a-InGaZnO$_{4}$ at a low density of 4.75 g/cm³, Zn atom (bonded to 4 O; 3.77 Å from the defect) at an O vacancy holding two H (charge +2; as one H on metal and a hydroxyl; the missing O was bonded to 2 In and 1 Ga; nearest metals Ga at 1.7 Å, In at 2.0 Å, In at 2.4 Å, Ga at 3.3 Å and Zn at 3.8 Å)
functional: HSE06 on r²SCAN geometries
remark: such values missed their lab check; a learned potential made the glass
⁶⁷Zn quadrupolar coupling constant C_Q: -27.5 MHz